DFT results

CoMnS4V (Cm, monoclinic) (↑↑↓ spin order) was studied in HSE06, where its maximum site-projected spin moment equals 2.761 Bohr magnetons.
Within r²SCAN, AgFeS2 (I-4, tetragonal) is found to have a maximum site-projected spin moment of 3.464 Bohr magnetons.